Computed values

r2SCAN+rVV10 run on ScUCl6 (C2/m) finished: electron effective mass me* at 5° to [101] = 1.6 m_0, electron effective mass along b = 2.8 m_0, electron effective mass me* at 4° to [10−1] = 7.3 m_0
r2SCAN meta-GGA run on Cs3Cd2F7 (I4/mmm) finished: me* in the ab plane = 0.47 m_0, effective mass of electrons along the crystallographic c axis = 0.59 m_0
r2SCAN+rVV10 run on Li3Sr2PaSe6 (C2/m) finished: me* (10° from [100]) = 35 m_0, electron effective mass along b = 46 m_0
r2SCAN+rVV10 run on CdPSe2S (C2/m) finished: electron effective mass along b = 0.19 m_0, me* (3° from [100]) = 0.20 m_0, electron mass 3° off the ab-plane normal = 0.83 m_0
r2SCAN+rVV10 run on Rb3KAg2Sb2 (Pm) finished: electron effective mass along b = 0.23 m_0, electron effective mass me* at 6° to [10−1] = 0.66 m_0, electron effective mass me* at 4° to [101] = 0.91 m_0
r2SCAN meta-GGA run on In2CrNpO8 (Cmmm) finished: effective mass of electrons along the crystallographic c axis = 16 m_0, electron effective mass along b = 38 m_0, electron effective mass along [100] = 39 m_0
r2SCAN meta-GGA run on Li3CeSc2Se6 (C2/m) finished: electron effective mass along b = 0.66 m_0, effective electron mass at 15° to the a* axis = 0.68 m_0, electron effective mass at 15° from the c axis = 0.88 m_0
r2SCAN meta-GGA run on NaBrF4 (I4/mcm) finished: me* in the ab plane = 1.2 m_0, effective mass of electrons along the crystallographic c axis = 1.2 m_0